{"compound": "(001) PuAs surface", "space_group": "Fm-3m", "system": "11.5 Å thick", "method": "PET-OMat-S (machine-learned potential)", "surface energy σ [J m⁻²]": 0.78}
{"compound": "CsVCl6", "space_group": "C2/m", "system": "(010) surface, 10.3 Å film", "method": "HSE06 hybrid DFT", "surface energy σ [J m⁻²]": 0.03}
{"compound": "(110) Ba5Mg surface", "space_group": "C2/m", "system": "8.3 Å thick", "method": "DFT (PBEsol)", "surface energy σ [J m⁻²]": 0.46}
{"compound": "(100) Pb5SSe2Te2 surface", "space_group": "Imm2", "system": "8.8 Å thick", "method": "MACE-MPA-0 (machine-learned potential)", "surface energy σ [J m⁻²]": 0.19}
{"compound": "(110) KSrRhH6 surface", "space_group": "F-43m", "system": "5.4 Å thick", "method": "DFT-LDA", "remark": "doubtful: it includes the strain energy of another functional's geometry", "surface energy σ [J m⁻²]": 0.46}
{"compound": "(010) CsPdBr3 surface", "space_group": "C2/m", "system": "10.7 Å thick", "method": "HSE12+SOC", "remark": "doubtful: it includes the strain energy of another functional's geometry", "surface energy σ [J m⁻²]": 0.04}
{"compound": "(100) ordered Mg0.5Zn0.5O surface", "space_group": "Pmmn", "system": "6.0 Å thick", "method": "SevenNet-0 (machine-learned potential)", "surface energy σ [J m⁻²]": 1.65}
{"compound": "(010) CsVSSe2 surface", "space_group": "P-1", "system": "6.6 Å thick", "method": "PET-OMat-S (machine-learned potential)", "surface energy σ [J m⁻²]": 0.12}
{"compound": "(110) cubic BAs surface", "system": "6.8 Å thick", "method": "LAK", "remark": "doubtful: it includes the strain energy of another functional's geometry", "surface energy σ [J m⁻²]": 1.59}
{"compound": "(110) PtCu4 surface", "space_group": "I4/mmm", "system": "7.7 Å thick", "method": "DFT (PBEsol)", "surface energy σ [J m⁻²]": 1.94}
{"compound": "PdZnF6", "space_group": "R-3", "system": "(11-20) surface, 12.5 Å film", "method": "DFT (PBEsol)", "surface energy σ [J m⁻²]": 0.68}
{"compound": "(001) NaAlSe2 surface", "space_group": "C2/m", "system": "11.3 Å thick", "method": "DFT (PBEsol)", "surface energy σ [J m⁻²]": 0.48}